Calculations on the reaction MoO2Cl2* + SiI3* → MoO2Cl* + SiClI3* on Si-terminated Mo5Si3(110) with harmonic transition-state theory on r²SCAN+rVV10//rev-vdW-DF2 (remark: the same calculation in rev-vdW-DF2 missed its lab check on barriers; close to its periodic image, so may depend on the cell's size; the barrier may be far too high, as the top wasn't joined to the reactant; no saddle, as the path falls straight to the products) yield a log10 of the forward rate constant in s⁻¹ at 200 °C, per site at unit coverages of 6.4, a log10 of the forward rate constant in s⁻¹ at 300 °C, per site at unit coverages of 7.8, a log10 of the forward rate constant in s⁻¹ at 400 °C, per site at unit coverages of 8.7 and a log10 of the reverse rate coefficient in s⁻¹ per surface site at 300 °C, for unit coverages of the reacting species of 2.9.
With harmonic transition-state theory on rev-vdW-DF2, we obtain for the reaction MoCp(CO)2(NO)* → Mo(CO)2(NO)* + (Cp)* on Mo(321) precovered with 10.8 O per nm² (cell cross-section 1.67 nm^2) (remark: this method missed its lab check on clean surfaces' barriers; the surface itself rearranges; the layer rearranges into a higher form than its reference, and a lower one may exist; only an estimate, as no saddle converged; may be too fast, as any rise to the separated fragments isn't counted) a log10 k$_{fwd}$ (s⁻¹) at 200 °C of -13.3, a log10 k$_{fwd}$ (s⁻¹) at 300 °C of -8.6, a log10 k$_{fwd}$ (s⁻¹) at 400 °C of -5.2 and a log10 of the reactive uptake coefficient at 300 °C, excluding site blocking by the layer of -3.1.
Calculations on the reaction SiH2Cl2* → SiHCl2* + H* on Si-terminated NbSi2(10-12) precovered with 16.3 F per nm² (1.53 nm² cell) with harmonic transition-state theory on optB88-vdW//rev-vdW-DF2 (remark: the same calculation in rev-vdW-DF2 missed its lab check on clean surfaces' barriers; the surface itself rearranges; the layer rearranges into a lower form than its reference; it may split as it lands; the layer has a lower arrangement that the search missed; counts from the reactant's rearranged layer; may include a further rebuilding of the surface; no saddle, and the path may rise further) yield a log10 k$_{fwd}$ (s⁻¹) at 200 °C of -1.2, a log10 k$_{fwd}$ (s⁻¹) at 300 °C of 1.3 and a log10 k$_{fwd}$ (s⁻¹) at 400 °C of 3.0.
Calculations on the reaction RhCp(CO)2* → Rh(CO)2* + (Cp)* on Rh(211) precovered with 7.3 CO per nm² (cell cross-section 1.78 nm^2) with harmonic transition-state theory on rev-vdW-DF2 (remark: this method missed its lab check on clean surfaces' barriers; the barrier may be too high, as the path starts above the reactants' lowest state; may be too fast, as any rise to the separated fragments isn't counted) yield a log10 k$_{fwd}$ (s⁻¹) at 200 °C of 3.4, a log10 k$_{fwd}$ (s⁻¹) at 300 °C of 4.9, a log10 k$_{fwd}$ (s⁻¹) at 400 °C of 6.0 and a log10 of the reactive uptake coefficient at 300 °C, excluding site blocking by the layer of 0.0.
With harmonic transition-state theory on r²SCAN+rVV10//rev-vdW-DF2, we obtain for the reaction SiCl* + H* → HCl* + Si* on Si-terminated tetragonal WSi2(112) precovered with 14.5 O per nm² (cell cross-section 1.24 nm^2) (remark: the same calculation in rev-vdW-DF2 missed its lab check on clean surfaces' barriers; the surface itself rearranges; the layer rearranges into a higher form than its reference, and a lower one may exist; the layer rearranges into a lower form than its reference; the layer has a lower arrangement that the search missed; the barrier may be too high, as the path starts above the reactants' lowest state; may include a further rebuilding of the surface; may be too fast, as any rise to the separated fragments isn't counted) a log10 of the forward rate constant in s⁻¹ at 200 °C, per site at unit coverages of -18.9, a log10 of the forward rate constant in s⁻¹ at 300 °C, per site at unit coverages of -13.3 and a log10 of the forward rate constant in s⁻¹ at 400 °C, per site at unit coverages of -9.4.
Calculations on the surface reaction IrF$_{6}$(ads) + B(ads) → IrF$_{5}$(ads) + BF(ads) on Ir(111) bearing 21.3 preadsorbed B per nm² (cell cross-section 1.03 nm^2) with harmonic transition-state theory on optB88-vdW//rev-vdW-DF2 (remark: the same calculation in rev-vdW-DF2 missed its lab check on clean surfaces' barriers; the surface itself rearranges; an adsorbed state may be short-lived; the search may have missed a lower arrangement of the layer; the barrier may be too low, as DFT didn't follow the whole path; only an estimate, as no saddle converged; may be too fast, as any rise to the separated fragments isn't counted) yield a log10 of the forward rate constant in s⁻¹ at 200 °C, per site at unit coverages of 2.0, a log10 of the forward rate constant in s⁻¹ at 300 °C, per site at unit coverages of 3.8 and a log10 of the forward rate constant in s⁻¹ at 400 °C, per site at unit coverages of 5.0.
With harmonic transition-state theory on RPBE//rev-vdW-DF2, we obtain for the elementary step AlH(CH$_{3}$)$_{2}$* → AlH(CH$_{3}$)* + CH$_{3}$* over the Al termination of RuAl(100) in the presence of preadsorbed ruthenium (22.3 atoms/nm²) (cell cross-section 1.07 nm^2) (remark: a bond is so stretched that an adsorbate may be little more than its pieces; the program warned about an electronic state; an adsorbed state may be short-lived; it may split as it lands; the layer has a lower arrangement that the search missed; the layer is metastable; further bonds break past the saddle) a log10 k$_{fwd}$ (s⁻¹) at 200 °C of 12.1, a log10 k$_{fwd}$ (s⁻¹) at 300 °C of 12.3 and a log10 k$_{fwd}$ (s⁻¹) at 400 °C of 12.4.
Calculations on the reaction Ni(Cp)* + H* → Ni* + CpH* on Ni(111) with harmonic transition-state theory on RPBE//rev-vdW-DF2 (remark: the saddle is only one stage's, and another may be higher; DFT didn't follow the whole path) yield a log10 of the forward rate constant in s⁻¹ at 200 °C, per site at unit coverages of -7.2, a log10 of the forward rate constant in s⁻¹ at 300 °C, per site at unit coverages of -3.8, a log10 of the forward rate constant in s⁻¹ at 400 °C, per site at unit coverages of -1.5 and a log10 of the reverse rate coefficient in s⁻¹ per surface site at 300 °C, for unit coverages of the reacting species of 8.8.
With harmonic transition-state theory on RPBE//rev-vdW-DF2, we obtain for the reaction Ru(C2H5)Cp(CO)2* → Ru(C2H5)Cp(CO)* + CO* on Ru(10-15) precovered with 8.9 NH per nm² (cell cross-section 1.69 nm^2) (remark: may be too fast, as any rise to the separated fragments isn't counted; the reactant is unbound in this method, so this means little) a log10 k$_{fwd}$ (s⁻¹) at 200 °C of 10.8, a log10 k$_{fwd}$ (s⁻¹) at 300 °C of 11.3 and a log10 k$_{fwd}$ (s⁻¹) at 400 °C of 11.6.
Calculations on CH$_{3}$NCH$_{2}$CH(CH$_{3}$)O* → CH$_{3}$CHCH$_{2}$NCH$_{3}$* + O* on Al/Cu-terminated θ-CuAl$_{2}$(101) with harmonic transition-state theory on r²SCAN+rVV10//rev-vdW-DF2 (remark: the same calculation in rev-vdW-DF2 missed its lab check on barriers) yield a log10 k$_{fwd}$ (s⁻¹) at 200 °C of 4.6, a log10 k$_{fwd}$ (s⁻¹) at 300 °C of 6.1 and a log10 k$_{fwd}$ (s⁻¹) at 400 °C of 7.3.
With harmonic transition-state theory on RPBE//rev-vdW-DF2, we obtain for SiIN(CH$_{3}$)$_{2}$* → SiN(CH$_{3}$)$_{2}$* + I* on the Mo/Si-terminated (110) surface of tetragonal MoSi$_{2}$ (remark: an adsorbate has partly split; the saddle has no imaginary mode on a rigid slab) a log10 k$_{fwd}$ (s⁻¹) at 200 °C of 13.0, a log10 k$_{fwd}$ (s⁻¹) at 300 °C of 13.1 and a log10 k$_{fwd}$ (s⁻¹) at 400 °C of 13.1.
Calculations on the reaction Ni(CH2CHCH2)(Cp)* → Ni(Cp)* + CH2CHCH2* on Al/Ni-terminated NiAl(110) precovered with 5.3 CH3 per nm² (0.94 nm² cell) with harmonic transition-state theory on optB88-vdW//rev-vdW-DF2 (remark: the same calculation in rev-vdW-DF2 missed its lab check on clean surfaces' barriers; DFT didn't follow the whole path; may be too fast, as any rise to the separated fragments isn't counted) yield a log10 k$_{fwd}$ (s⁻¹) at 200 °C of 1.4, a log10 k$_{fwd}$ (s⁻¹) at 300 °C of 3.4, a log10 k$_{fwd}$ (s⁻¹) at 400 °C of 4.8 and a log10 of the reactive uptake coefficient at 300 °C, excluding site blocking by the layer of -6.5.
With harmonic transition-state theory on optB88-vdW//rev-vdW-DF2, we obtain for the reaction cyclo[CCCHCHCHCH]* → CCHCHCHCHC* on Si/Ti-terminated C54-TiSi2(131) (axes a < b < c) (remark: the same calculation in rev-vdW-DF2 missed its lab check on barriers; a much lower path may exist) a log10 k$_{fwd}$ (s⁻¹) at 200 °C of -2.0, a log10 k$_{fwd}$ (s⁻¹) at 300 °C of 0.9, a log10 k$_{fwd}$ (s⁻¹) at 400 °C of 2.9 and a log10(k_−1/s⁻¹), reverse step, T = 300 °C of 5.0.
With harmonic transition-state theory on r²SCAN+rVV10//rev-vdW-DF2, we obtain for the reaction H2* + O* → OH* + H* on Si-terminated Mo3Si(110) precovered with 14.8 Si per nm² (cell cross-section 1.35 nm^2) (remark: the same calculation in rev-vdW-DF2 missed its lab check on clean surfaces' barriers; the surface itself rearranges; the layer has a lower arrangement that the search missed; the barrier may be too high, as the path starts above the reactants' lowest state; a lower path, on which other bonds change too, may exist) a log10 of the forward rate constant in s⁻¹ at 200 °C, per site at unit coverages of -12.0, a log10 of the forward rate constant in s⁻¹ at 300 °C, per site at unit coverages of -8.4, a log10 of the forward rate constant in s⁻¹ at 400 °C, per site at unit coverages of -5.8 and a log10 of the reverse rate coefficient in s⁻¹ per surface site at 300 °C, for unit coverages of the reacting species of 0.4.
Calculations on the reaction Hf(cyclo[CCHCHCHCH])(CH3)2(Cp)* → Hf(CH3)2(Cp)* + cyclo[CCHCHCHCH]* on Hf/N-terminated HfN(100) with harmonic transition-state theory on r²SCAN+rVV10//rev-vdW-DF2 (remark: the same calculation in rev-vdW-DF2 missed its lab check on barriers; a much lower path may exist) yield a log10 k$_{fwd}$ (s⁻¹) at 200 °C of -14.3, a log10 k$_{fwd}$ (s⁻¹) at 300 °C of -9.5, a log10 k$_{fwd}$ (s⁻¹) at 400 °C of -6.2 and a log10 of the reverse rate coefficient in s⁻¹ per surface site at 300 °C, for unit coverages of the reacting species of -8.6.
With harmonic transition-state theory on r²SCAN+rVV10//rev-vdW-DF2, we obtain for the reaction SiH3N(CH3)2* → SiH2N(CH3)2* + H* on Ni/Si-terminated NiSi(111) precovered with 6.9 Cl per nm² (1.16 nm² cell) (remark: the same calculation in rev-vdW-DF2 missed its lab check on clean surfaces' barriers; the surface itself rearranges; the layer rearranges into a higher form than its reference, and a lower one may exist; may be too fast, as any rise to the separated fragments isn't counted) a log10 k$_{fwd}$ (s⁻¹) at 200 °C of 4.4, a log10 k$_{fwd}$ (s⁻¹) at 300 °C of 5.6, a log10 k$_{fwd}$ (s⁻¹) at 400 °C of 6.5 and a log10 of the reactive uptake coefficient at 300 °C, excluding site blocking by the layer of -5.4.
With harmonic transition-state theory on RPBE//rev-vdW-DF2, we obtain for the reaction Co(tmeda)Cl2* → CoCl2* + tmeda* on Si-terminated CoSi2(111) precovered with 6.1 I per nm² (1.49 nm² cell, tmeda: tetramethylethylenediamine) (remark: an adsorbed state may be short-lived; the layer rearranges into a higher form than its reference, and a lower one may exist; the search may have missed a lower arrangement of the layer; getting through the layer probably has a higher barrier; may be too fast, as any rise to the separated fragments isn't counted; the reactant is unbound in this method, so this means little) a log10 k$_{fwd}$ (s⁻¹) at 200 °C of -3.2, a log10 k$_{fwd}$ (s⁻¹) at 300 °C of -0.3 and a log10 k$_{fwd}$ (s⁻¹) at 400 °C of 1.8.
Calculations on HN(CH$_{3}$)$_{2}$* → N(CH$_{3}$)$_{2}$* + H* on the Sc/Si-terminated ScSi(010) surface (lattice constants c < a < b) with harmonic transition-state theory on optB88-vdW//rev-vdW-DF2 (remark: the same calculation in rev-vdW-DF2 missed its lab check on barriers) yield a log10 k$_{fwd}$ (s⁻¹) at 200 °C of 4.7, a log10 k$_{fwd}$ (s⁻¹) at 300 °C of 6.1, a log10 k$_{fwd}$ (s⁻¹) at 400 °C of 7.0, a log10 of the reverse rate coefficient in s⁻¹ per surface site at 300 °C, for unit coverages of the reacting species of 0.7 and a log10 of the reactive sticking coefficient at 300 °C of -0.3.
Calculations on the reaction Co(tmeda)Cl2* + Si* → Co(tmeda)Cl* + SiCl* on Co(0001) (tmeda: tetramethylethylenediamine) with harmonic transition-state theory on RPBE//rev-vdW-DF2 (remark: a bond is so stretched that an adsorbate may be little more than its pieces; close to its periodic image, so may depend on the cell's size; only an estimate, as no saddle converged; further bonds break past the saddle) yield a log10 of the forward rate constant in s⁻¹ at 200 °C, per site at unit coverages of 8.3, a log10 of the forward rate constant in s⁻¹ at 300 °C, per site at unit coverages of 9.2 and a log10 of the forward rate constant in s⁻¹ at 400 °C, per site at unit coverages of 9.8.
With harmonic transition-state theory on optB88-vdW//rev-vdW-DF2, we obtain for the dissociation of adsorbed H$_{2}$ into 2 adsorbed H on Al/Rh-terminated RhAl(110) precovered with CH$_{3}$ at 8.9 per nm² (cell cross-section 1.01 nm^2) (remark: the same calculation in rev-vdW-DF2 missed its lab check on clean surfaces' barriers; getting through the layer probably has a higher barrier) a log10 k$_{fwd}$ (s⁻¹) at 200 °C of 7.1, a log10 k$_{fwd}$ (s⁻¹) at 300 °C of 7.5, a log10 k$_{fwd}$ (s⁻¹) at 400 °C of 7.9, a log10 of the reverse rate coefficient in s⁻¹ per surface site at 300 °C, for unit coverages of the reacting species of 11.1 and a log10 of the reactive uptake coefficient at 300 °C, excluding site blocking by the layer of -4.0.
Calculations on the reaction CH3CH2CH2CH2* → CH3CH2CH2CH* + H* on Al-terminated Ni2Al3(10-11) with harmonic transition-state theory on r²SCAN+rVV10//rev-vdW-DF2 (remark: the same calculation in rev-vdW-DF2 missed its lab check on barriers) yield a log10 k$_{fwd}$ (s⁻¹) at 200 °C of -1.4, a log10 k$_{fwd}$ (s⁻¹) at 300 °C of 1.1, a log10 k$_{fwd}$ (s⁻¹) at 400 °C of 2.9 and a log10 of the reverse rate coefficient in s⁻¹ per surface site at 300 °C, for unit coverages of the reacting species of 0.4.
With harmonic transition-state theory on rev-vdW-DF2, we obtain for the reaction Pt(CH3)2(CO)2* → Pt(CH3)2(CO)* + CO* on Si-terminated PtSi(011) (axes b < a < c) precovered with 15.8 Si per nm² (cell cross-section 1.58 nm^2) (remark: this method missed its lab check on clean surfaces' barriers; the surface itself rearranges; the search may have missed a lower arrangement of the layer; may be too fast, as any rise to the separated fragments isn't counted) a log10 k$_{fwd}$ (s⁻¹) at 200 °C of 8.9, a log10 k$_{fwd}$ (s⁻¹) at 300 °C of 9.7, a log10 k$_{fwd}$ (s⁻¹) at 400 °C of 10.4 and a log10 of the reactive sticking coefficient at 300 °C of 0.0.
Calculations on Ta(CH$_{3}$OH)(CH$_{3}$O)$_{2}$N* → Ta(CH$_{3}$O)$_{2}$N* + CH$_{3}$OH* on TaN(10$\bar{1}$1) (ε phase, N-term.) with harmonic transition-state theory on RPBE//rev-vdW-DF2 (remark: the barrier may be too low, as DFT didn't follow the whole path) yield a log10 k$_{fwd}$ (s⁻¹) at 200 °C of 12.1, a log10 k$_{fwd}$ (s⁻¹) at 300 °C of 12.3, a log10 k$_{fwd}$ (s⁻¹) at 400 °C of 12.4 and a log10 of the reverse rate coefficient in s⁻¹ per surface site at 300 °C, for unit coverages of the reacting species of 5.6.
With harmonic transition-state theory on r²SCAN+rVV10//rev-vdW-DF2, we obtain for HfBr$_{4}$* + SiI$_{3}$* → HfBr$_{3}$* + SiBrI$_{3}$* over Si-terminated HfSi(210), with the axes ordered b < c < a (remark: the same calculation in rev-vdW-DF2 missed its lab check on barriers; an adsorbate has partly split; close to its periodic image, so may depend on the cell's size; only an estimate, as no saddle converged; a reactant or product has no intact minimum) a log10 of the forward rate constant in s⁻¹ at 200 °C, per site at unit coverages of 6.6, a log10 of the forward rate constant in s⁻¹ at 300 °C, per site at unit coverages of 7.7 and a log10 of the forward rate constant in s⁻¹ at 400 °C, per site at unit coverages of 8.4.
With harmonic transition-state theory on optB88-vdW//rev-vdW-DF2, we obtain for the reaction TiCpCl3* → TiCl3* + (Cp)* on Si/Ti-terminated Ti5Si3(0001) (remark: the same calculation in rev-vdW-DF2 missed its lab check on barriers; the program warned about an electronic state; it probably has a faster way to split; the saddle is mainly another motion than the bond's breaking) a log10 k$_{fwd}$ (s⁻¹) at 200 °C of 0.3, a log10 k$_{fwd}$ (s⁻¹) at 300 °C of 2.6, a log10 k$_{fwd}$ (s⁻¹) at 400 °C of 4.2, a log10 of the reverse rate coefficient in s⁻¹ per surface site at 300 °C, for unit coverages of the reacting species of -12.9 and a log10 of the reactive sticking coefficient at 300 °C of 0.0.